First-principles data

crystal & space group & case & method & remark & result \\
\hline
tetragonal DyNbO$_{4}$ & I4$_{1}$/a, no. 88 & Cl$_\text{O}$ & r²SCAN with HSE06 band edges & 4f levels left out & trap level E$_{t}$ − E$_{v}$ (0/+) 3.87 eV; trap depth E$_{c}$ − E$_{t}$ (0/+) 1.59 eV \\
ZrSi2O6 & C2/c & interstitial Si & r²SCAN with HSE06 band edges & - & trap level E$_{t}$ − E$_{v}$ (2+/4+) 2.75 eV; trap depth E$_{c}$ − E$_{t}$ (2+/4+) 4.04 eV; trap level E$_{t}$ − E$_{v}$ (+/2+) 4.32 eV; trap depth E$_{c}$ − E$_{t}$ (+/2+) 2.46 eV; trap level E$_{t}$ − E$_{v}$ (0/+) 4.74 eV; trap depth E$_{c}$ − E$_{t}$ (0/+) 2.05 eV \\
tetragonal Al$_{2}$CS & P$\bar{4}$m2, no. 115 & V$_\text{C}$ & r²SCAN with HSE06 band edges & further charges may be stable & trap level E$_{t}$ − E$_{v}$ (2+/4+) 0.16 eV; trap depth E$_{c}$ − E$_{t}$ (2+/4+) 1.02 eV \\
orthorhombic Ca$_{5}$Ga$_{6}$O$_{14}$ & Cmc2$_{1}$, no. 36 & V$_\text{O}$, site 8b at 0.16 0.15 0.91 & r²SCAN with HSE06 band edges & further charges may be stable & trap level E$_{t}$ − E$_{v}$ (0/2+) 2.67 eV; trap depth E$_{c}$ − E$_{t}$ (0/2+) 2.24 eV \\
monoclinic Rb$_{2}$SrThS$_{4}$ & P2/m, no. 10 & F$_\text{S}$, site 2m at 0.26 0 0.7 & r²SCAN+rVV10 with HSE06 band edges & further charges may be stable & trap level E$_{t}$ − E$_{v}$ (0/+) 2.87 eV; trap depth E$_{c}$ − E$_{t}$ (0/+) 0.34 eV \\
rhombohedral Y$_{2}$Te$_{3}$ & R$\bar{3}$m, no. 166 & I$_\text{Te}$, site 6c at 0 0 0.22 & DFT-HSE06 & further charges may be stable & trap level E$_{t}$ − E$_{v}$ (0/+) 1.47 eV; trap depth E$_{c}$ − E$_{t}$ (0/+) 0.04 eV \\
cubic antiperovskite Ca$_{3}$BiN & - & La$_\text{Ca}$ & DFT-HSE06 & - & trap level E$_{t}$ − E$_{v}$ (0/+) 1.05 eV; trap depth E$_{c}$ − E$_{t}$ (0/+) 0.00 eV \\
zinc-blende BN & - & N$_\text{i}$ & DD-RSH-CAM & - & trap level E$_{t}$ − E$_{v}$ (0/+) 1.65 eV; trap depth E$_{c}$ − E$_{t}$ (0/+) 4.91 eV; trap level E$_{t}$ − E$_{v}$ (-/0) 3.82 eV; trap depth E$_{c}$ − E$_{t}$ (-/0) 2.74 eV \\
rhombohedral ScInS$_{2}$ & R$\bar{3}$m, no. 166 & S$_\text{i}$ & r²SCAN with HSE06 band edges & further charges may be stable & trap level E$_{t}$ − E$_{v}$ (2-/0) 0.39 eV; trap depth E$_{c}$ − E$_{t}$ (2-/0) 0.44 eV \\
diamond-cubic Ge & Fd$\bar{3}$m, no. 227 & K$_\text{Ge}$ & DFT-HSE06 & further charges may be stable & trap level E$_{t}$ − E$_{v}$ (-/0) 0.01 eV; trap depth E$_{c}$ − E$_{t}$ (-/0) 0.75 eV \\
orthorhombic Ba(NO$_{3}$)Cl & Pnma, no. 62 & La$_\text{Ba}$ & r²SCAN with HSE06 band edges & - & trap level E$_{t}$ − E$_{v}$ (-/0) 4.18 eV; trap depth E$_{c}$ − E$_{t}$ (-/0) 0.72 eV \\
sodalite-type Mg$_{4}$P$_{6}$N$_{12}$S & - & V$_\text{S}$ & DD-RSH-CAM & further charges may be stable & trap level E$_{t}$ − E$_{v}$ (2-/-) 6.86 eV; trap depth E$_{c}$ − E$_{t}$ (2-/-) 0.70 eV \\
wurtzite AlN & P63mc & Si on Al's site next to Zn on Al's site & DFT-r2SCAN & at or just beyond a band edge in HSE06 & trap level E$_{t}$ − E$_{v}$ (2-/0) 5.36 eV \\
tetragonal BaHfN$_{2}$ & P4/nmm, no. 129 & Ba$_\text{i}$ & DFT-HSE06 & further charges may be stable & trap level E$_{t}$ − E$_{v}$ (+/2+) 2.26 eV; trap depth E$_{c}$ − E$_{t}$ (+/2+) 0.02 eV; trap level E$_{t}$ − E$_{v}$ (0/+) 2.29 eV; trap depth E$_{c}$ − E$_{t}$ (0/+) 0.00 eV \\
CsErZnSe3 & Cmcm & Al on Zn's site & r²SCAN+rVV10 with HSE06 band edges & further charges may be stable; 4f levels left out & trap level E$_{t}$ − E$_{v}$ (-/+) 2.80 eV; trap depth E$_{c}$ − E$_{t}$ (-/+) 0.25 eV \\
Ga2O3 & Pbcn & F on O's site, site 4c at 0 0.95 0.25 & DD-RSH-CAM & - & trap level E$_{t}$ − E$_{v}$ (0/+) 5.43 eV; trap depth E$_{c}$ − E$_{t}$ (0/+) 0.01 eV \\
AgInW2O8 & P2/c & In on Ag's site & r²SCAN with HSE06 band edges & further charges may be stable & trap level E$_{t}$ − E$_{v}$ (0/2+) 2.54 eV; trap depth E$_{c}$ − E$_{t}$ (0/2+) 0.98 eV \\
orthorhombic MgSn$_{2}$O$_{5}$ & Cmcm, no. 63 & V$_\text{Sn}$ & DFT-HSE06 & - & trap level E$_{t}$ − E$_{v}$ (3-/2-) 2.98 eV; trap depth E$_{c}$ − E$_{t}$ (3-/2-) 0.62 eV \\
trigonal AgScSe$_{2}$ & P$\bar{3}$m1, no. 164 & Ag$_\text{i}$ & DFT-HSE06 & - & trap level E$_{t}$ − E$_{v}$ (0/+) 1.50 eV; trap depth E$_{c}$ − E$_{t}$ (0/+) 0.02 eV \\
monoclinic HfO$_{2}$ & - & Sn$_\text{Hf}$-Cu$_\text{i}$ & DFT-HSE06 & some electrons of Sn_Hf–Cu_i(-3) may be the host's own; the host may rearrange around Sn_Hf–Cu_i(-3) & trap level E$_{t}$ − E$_{v}$ (3-/-) 5.21 eV; trap depth E$_{c}$ − E$_{t}$ (3-/-) 0.47 eV \\
Cs4Mg3H10 & Cmce & interstitial Mg & r²SCAN with HSE06 band edges & further charges may be stable & trap level E$_{t}$ − E$_{v}$ (+/2+) 2.61 eV; trap depth E$_{c}$ − E$_{t}$ (+/2+) 1.66 eV; trap level E$_{t}$ − E$_{v}$ (0/+) 3.05 eV; trap depth E$_{c}$ − E$_{t}$ (0/+) 1.22 eV \\
cubic CeO$_{2}$ & - & Ru$_\text{i}$ & DFT-HSE06 & - & trap level E$_{t}$ − E$_{v}$ (3+/4+) 2.09 eV; trap depth E$_{c}$ − E$_{t}$ (3+/4+) 1.42 eV; trap level E$_{t}$ − E$_{v}$ (2+/3+) 2.22 eV; trap depth E$_{c}$ − E$_{t}$ (2+/3+) 1.29 eV \\
Be2Si2AsP3 & C2 & Li on Be's site & DD-RSH-CAM & - & trap level E$_{t}$ − E$_{v}$ (-/0) 0.06 eV; trap depth E$_{c}$ − E$_{t}$ (-/0) 1.69 eV \\
tetragonal KNaLaNbO$_{5}$ & P4/nmm, no. 129 & Mg$_\text{La}$ & r²SCAN with HSE06 band edges & further charges may be stable & trap level E$_{t}$ − E$_{v}$ (-/0) 1.61 eV; trap depth E$_{c}$ − E$_{t}$ (-/0) 3.46 eV \\